DFT results

When the (001) surface of α-Mg₂C₃ (7.4 Å slab) is calculated with DFT-LDA, the EA is 2.92 eV. We ran r²SCAN on the (001) surface of orthorhombic PbO₂ (No. 62) (8.5 Å slab) (remark: doubtful: the cells may differ in a second way, such as a distortion that only some of them made, so their differences needn't come from the stated change) and found that its EA is 7.63 eV.